compound & symmetry & case & theory & result \\
\hline
Ga2 Sr1 Y1 Zn2 & C2/m & - & BEEF-vdW & density of states within about 0.4 eV of the Fermi level 0.398 states/eV per atom \\
Pt3Bi4Te2 & P31m & I substituting for Te, 1 in 6 & vdW-DF3-opt1 & density of states within about 0.4 eV of the Fermi level 0.456 states/eV per atom \\
Hf1 Pd2 Pt1 Te8 & P3m1 & neutral native Te interstitial (Te$_\text{i}$), 36-atom simulation cell & DFT (PBEsol) & density of states within about 0.4 eV of the Fermi level 0.429 states/eV per atom \\
Sr4MoAlO8 & Cmmm & - & r2SCAN meta-GGA & density of states within about 0.4 eV of the Fermi level 0.170 states/eV per atom; spin polarisation near the Fermi level 94.93 % \\
Bi1 La2 O2 & I4/mmm & B replacing O (B$_\text{O}$), B doping level: 10% & DFT (PBEsol) & density of states within about 0.4 eV of the Fermi level 0.240 states/eV per atom \\
B6 Hf1 Zr2 & P$\bar{3}$1m & neutral Zr vacancy defect (Vac$_\text{Zr}$), 27-atom simulation cell & DFT (PBEsol) & density of states within about 0.4 eV of the Fermi level 0.180 states/eV per atom \\
Co2AlSi2 & P-3m1 & Ru substituting for Al, 1 in 6 & v2-sregTM & density of states within about 0.4 eV of the Fermi level 0.403 states/eV per atom; spin polarisation near the Fermi level -6.20 %; net spin moment of the cell 2.948 μB; largest spin moment on one atom 1.335 μB \\
Ni1 Sn1 Zr4 & P4/mcc & Pb replacing Sn (Pb$_\text{Sn}$), 1 of 4 replaced & HSE06 hybrid DFT & density of states within about 0.4 eV of the Fermi level 0.799 states/eV per atom \\